When a neutral V_Pt center in CoFe5Pt2 [I4/mmm] (supercell of 32 atoms) is calculated with PBEsol, the DOS near EF (about ±0.4 eV) is 1.159 states/eV per atom, the spin polarization P close to the Fermi level is -35.26 %, the total magnetic moment per cell is 61.93 μB and the largest atomic spin magnetic moment is 2.703 μB.
We ran MS-PBEl on an Ag_Zr center in Al4C5Zr2 [R-3m] (1/6 substitution) and found that its DOS near EF (about ±0.4 eV) is 0.245 states/eV per atom.
When Sb substituting for Si (site 3 of 5) in Sn6GeSi5 [Pm] (1 in 10) is calculated with HISS, the DOS near EF (about ±0.4 eV) is 0.132 states/eV per atom.
We ran r2SCAN on a neutral V_Sc center (site 3 of 3) in Al4AuSc5 [P4/mmm] (supercell of 40 atoms) and found that its DOS near EF (about ±0.4 eV) is 0.534 states/eV per atom.
When AuBiSr [F-43m] is calculated with GAM, the DOS near EF (about ±0.4 eV) is 0.189 states/eV per atom.
When a neutral V_Al center in AlMgPt2 [P4/mmm] (supercell of 32 atoms) is calculated with HSE06, the DOS near EF (about ±0.4 eV) is 0.175 states/eV per atom.
We ran TM on Lu substituting for Y (next to 2 Sb, 1 Sn and 3 Te) in Y8SnSb3Te4 [R-3m] (6.25% Lu) and found that its DOS near EF (about ±0.4 eV) is 0.344 states/eV per atom.
We ran r2SCAN on Bi substituting for Pd in TaPd [P4/nmm] (1 in 16) and found that its DOS near EF (about ±0.4 eV) is 0.641 states/eV per atom.
When a neutral O vacancy (site 5 of 6) in Ti3VO6 [Pm] (30-atom cell) is calculated with PBEsol, the DOS near EF (about ±0.4 eV) is 0.479 states/eV per atom, the spin polarization P close to the Fermi level is 0.58 %, the total magnetic moment per cell is 0.492 μB and the largest atomic spin magnetic moment is 0.251 μB.
We ran r2SCAN on a neutral Ne_i center in Hf3In3Ti2 [P6_3/mcm] (supercell of 32 atoms) and found that its DOS near EF (about ±0.4 eV) is 0.947 states/eV per atom.
When a Hf_Ta center (14-fold site) in Mo3Ta4 [I4/mmm] (1/20 substitution) is calculated with r2SCAN, the DOS near EF (about ±0.4 eV) is 0.899 states/eV per atom.
When Ga substituting for Hf in Hf2Si [I4/mcm] (1 in 16) is calculated with PBEsol, the DOS near EF (about ±0.4 eV) is 0.524 states/eV per atom.
When a neutral V_Mo center (site 5 of 5) in Mo14NbW [P4/mmm] (supercell of 32 atoms) is calculated with r2SCAN, the DOS near EF (about ±0.4 eV) is 0.553 states/eV per atom.
We ran BEEF-vdW on a neutral Mo vacancy in Ta2WMoN4 [P2/m] (32-atom cell) and found that its DOS near EF (about ±0.4 eV) is 0.337 states/eV per atom.
When a neutral V_Ge center (site 3 of 7) in Ge11Sn [Pmm2] (supercell of 24 atoms) is calculated with optB88-vdW, the DOS near EF (about ±0.4 eV) is 0.210 states/eV per atom.
When AgAl4 [C2/m] is calculated with LDA, the DOS near EF (about ±0.4 eV) is 0.363 states/eV per atom.